Simulation summary

## K2SrHgF8 (space group P2/m)
DFT (r2SCAN) results
average volume per atom: 16.5 Å³/atom